Q: What does DFT-r2SCAN give for Ca3Sn2O7 [Cmc21]?
A: The shear modulus is 71 GPa and the Young's modulus (Y) is 183 GPa.